Pt₂BP₇F₂₄ (Pm), (111̄) surface plane by r2SCAN+rVV10 → surface energy 0.10 J/m²
Zn₂CuNi (P4/mmm), (221) surface plane, no spin by r2SCAN → surface energy 1.60 J/m²